First-principles data

[PET-MAD-S 1.6 (machine-learned potential)] BiSn2Cu4Sb (P-6m2), 1/1 SL: stiffness matrix element C44 = 36.24 GPa, isotropic Poisson ratio (VRH) = 0.325, longitudinal sound velocity vl (polycrystalline) = 3.794 km/s, transverse sound velocity vt of the polycrystalline aggregate = 1.931 km/s, elastic Debye temperature θD = 239.3 K
[HISS] GaAlCoIr2FeMn2 (P-4m2), 2/2 SL: volume = 13.8 Å³ per atom
[HSEsol+SOC] SnAlPd2 (Pmc21), 1/1 SL: calculated energy band gap = 0.00 eV
[r2SCAN+rVV10] 6R-tantalum(IV) sulfide: calculated energy band gap = 0.00 eV
[LDA] TiCo (Pm-3m): mean density of states in a window of roughly ±0.4 eV centred on EF = 1.290 states/eV per atom, maximum local spin moment = 0.000 μB
[HISS] SnPtBaGe2 (I4mm): calculated energy band gap = 0.00 eV
[MS2] V2TaZrGe2 (P4mm): mean density of states in a window of roughly ±0.4 eV centred on EF = 0.451 states/eV per atom
[MACE-MPA-0 (machine-learned potential)] ZnCoGe (Amm2): GH = 59.26 GPa, Hill-averaged Young's modulus = 154.6 GPa, highest zone-center phonon frequency of the computed cell = 296.4 cm⁻¹, isotropic Poisson ratio (VRH) = 0.305, longitudinal sound velocity vl (polycrystalline) = 5.362 km/s, transverse sound velocity vt of the polycrystalline aggregate = 2.842 km/s